Q: What does DFT (r2SCAN) give for K₂IrO₄ [I4/mmm, no. 139] (remark: the magnetic order is undecided)?
A: The net magnetic moment μ is 0.33 μB per atom.